Simulation summary

| crystal | space group | theory | result |
|---|---|---|---|
| Fe4BiAs12 | Im-3 | r2SCAN meta-GGA | electronic density of states N(EF) with SO coupling 0.27 per eV per atom |
| C8H20AlN3 | P-1 | r²SCAN+rVV10 | average volume per atom 8.0 A^3/atom |